DFT-LDA run on YB4 (space group P4/mbm), N substituting for B (site 1 of 3), 1 in 32 finished: density of states within about 0.4 eV of the Fermi level = 0.133 states/eV per atom
N12 run on ScCrO₄ (space group I4₁/amd, no. 141), W_{Cr} defect, 1-in-6 replacement finished: density of states within about 0.4 eV of the Fermi level = 0.327 states/eV per atom, spin polarisation near the Fermi level = 93.64 %, net spin moment of the cell = 6 μB, largest spin moment on one atom = 1.209 μB
GGA-PBEsol run on Hf6ZrCN6 (space group R3m), neutral N vacancy (site 6 of 6), 42-atom cell finished: density of states within about 0.4 eV of the Fermi level = 0.282 states/eV per atom
HSE run on Sc₂CrC₂ (space group C2/m, no. 12), Lu_{Sc} defect (4-fold site), 1-in-12 replacement finished: density of states within about 0.4 eV of the Fermi level = 0.394 states/eV per atom
r²SCAN run on Sc₂TiSnN (space group P4/mmm, no. 123), As_{N} defect, 1-in-6 replacement finished: density of states within about 0.4 eV of the Fermi level = 0.828 states/eV per atom
HSE run on Y₄AsP₂ (space group P2₁/m, no. 11), neutral P_{As} defect, 28 atoms/cell finished: density of states within about 0.4 eV of the Fermi level = 0.455 states/eV per atom
r2SCAN+rVV10 run on Co₂AgAl₂ (space group R3m, no. 160), neutral Al_{Ag} defect, 35 atoms/cell finished: density of states within about 0.4 eV of the Fermi level = 0.526 states/eV per atom, spin polarisation near the Fermi level = -37.85 %, net spin moment of the cell = 20.17 μB, largest spin moment on one atom = 1.701 μB
DFT-LDA run on SrIr₂O₆ (space group P3̄1m, no. 162), Pt_{Ir} defect, 1-in-6 replacement finished: density of states within about 0.4 eV of the Fermi level = 0.718 states/eV per atom, spin polarisation near the Fermi level = -0.86 %, net spin moment of the cell = 3.43 μB, largest spin moment on one atom = 0.457 μB
HSE run on Ta2Se, neutral Ta vacancy (14-fold site) in a sheet, 54-atom cell finished: density of states within about 0.4 eV of the Fermi level = 0.436 states/eV per atom
GGA-PBEsol run on YHfSb (space group P4/nmm, no. 129), neutral Y_{Hf} defect, 24 atoms/cell finished: density of states within about 0.4 eV of the Fermi level = 0.774 states/eV per atom
HSE run on Zr₅Sb₃Se (space group P6₃/mcm, no. 193) finished: density of states within about 0.4 eV of the Fermi level = 0.469 states/eV per atom
r2SCAN+rVV10 run on MnHgSe₂ (space group P6₃/mmc, no. 194), neutral v_{Se} defect, 32 atoms/cell finished: density of states within about 0.4 eV of the Fermi level = 0.242 states/eV per atom, spin polarisation near the Fermi level = 57.51 %, net spin moment of the cell = 26.1 μB, largest spin moment on one atom = 3.769 μB
r²SCAN run on CaMo6S8 (space group R-3), P substituting for S (next to 1 Ca and 3 Mo), 1 in 16 finished: density of states within about 0.4 eV of the Fermi level = 0.504 states/eV per atom
TASK run on ZrNb₃V₈ (space group P3m1, no. 156), Hf_{V} defect (site 2 of 4), 1-in-24 replacement finished: density of states within about 0.4 eV of the Fermi level = 1.087 states/eV per atom
r2SCAN+rVV10 run on Mg15Sb (space group P-6m2), neutral Mg vacancy (site 5 of 5), 48-atom cell finished: density of states within about 0.4 eV of the Fermi level = 0.374 states/eV per atom
r²SCAN run on A15 V₃Ge, Ca_{V} defect, 1-in-24 replacement finished: density of states within about 0.4 eV of the Fermi level = 1.043 states/eV per atom
r²SCAN run on Sc₂NiIn (space group P4/mmm, no. 123) finished: density of states within about 0.4 eV of the Fermi level = 0.604 states/eV per atom
HSE run on LaPd₂Al₄Si (space group P4/nmm, no. 129) finished: density of states within about 0.4 eV of the Fermi level = 0.285 states/eV per atom
r2SCAN+SOC run on ordered W₀.₂₅Mo₀.₇₅C (space group Pmn2₁, no. 31), neutral v_{Mo} defect (site 3 of 3), 32 atoms/cell finished: density of states within about 0.4 eV of the Fermi level = 0.244 states/eV per atom
SOGGA run on Y₂Cu₂P₃ (space group P1̄, no. 2), neutral P_{Cu} defect (site 2 of 2), 28 atoms/cell finished: density of states within about 0.4 eV of the Fermi level = 0.242 states/eV per atom
rev-vdW-DF2 run on Ta₂NbWSe₈ (space group Pmm2, no. 25), N_{Se} defect (next to 1 Ta and 2 W), 1-in-16 replacement finished: density of states within about 0.4 eV of the Fermi level = 0.554 states/eV per atom
MS-PBEl run on Rh2Pt3 (space group I4/mmm), neutral Pt vacancy (next to 4 Pt and 8 Rh), 45-atom cell finished: density of states within about 0.4 eV of the Fermi level = 1.439 states/eV per atom
SCAN+rVV10 run on ordered Sn₀.₅Si₃Ge₁.₅C₂ (space group Cm, no. 8), neutral v_{C} defect (site 1 of 4), 42 atoms/cell (remark: doubtful: a label or description may not fit the structure that was computed) finished: density of states within about 0.4 eV of the Fermi level = 0.174 states/eV per atom
GGA-PBEsol run on manganese aluminum (MnAl) (space group Pm3̄m, no. 221), W_{Al} defect, 12.5% W substitution finished: density of states within about 0.4 eV of the Fermi level = 0.929 states/eV per atom, spin polarisation near the Fermi level = -76.61 %, net spin moment of the cell = 12.03 μB, largest spin moment on one atom = 1.562 μB
HISS run on Ti₃PtC₂ (space group P6₃/mmc, no. 194), Si_{C} defect, 1-in-16 replacement finished: density of states within about 0.4 eV of the Fermi level = 0.347 states/eV per atom
r²SCAN run on epsilon-titanium(II) oxide, Pb_{Ti} defect (3-fold site), 1-in-18 replacement finished: density of states within about 0.4 eV of the Fermi level = 0.208 states/eV per atom
r2SCAN+rVV10 run on Sc₅PdNi₄ (space group P4/mmm, no. 123), neutral v_{Ni} defect (site 2 of 2), 40 atoms/cell finished: density of states within about 0.4 eV of the Fermi level = 0.662 states/eV per atom
r2SCAN+rVV10 run on CuCoGaO4 (space group Imma), Pb substituting for Co, 1 in 4 (remark: not the ground state) finished: density of states within about 0.4 eV of the Fermi level = 0.276 states/eV per atom, spin polarisation near the Fermi level = -84.41 %, net spin moment of the cell = 15.07 μB, largest spin moment on one atom = 2.756 μB
SOGGA11 run on MoIr₃ (space group P6₃/mmc, no. 194) finished: density of states within about 0.4 eV of the Fermi level = 0.663 states/eV per atom
HSE run on HfTa₇C₈ (space group P2/m, no. 10), neutral v_{Ta} defect (site 1 of 5), 32 atoms/cell finished: density of states within about 0.4 eV of the Fermi level = 0.230 states/eV per atom
HSE run on indium monobismuthide (InBi) (space group P6̄m2, no. 187) (remark: doubtful: the cells may differ in a second way, such as a distortion that only some of them made, so their differences needn't come from the stated change) finished: density of states within about 0.4 eV of the Fermi level = 0.471 states/eV per atom
GGA-PBEsol run on Ti₂AlC MAX phase, Ca_{Ti} defect, 1-in-16 replacement finished: density of states within about 0.4 eV of the Fermi level = 0.485 states/eV per atom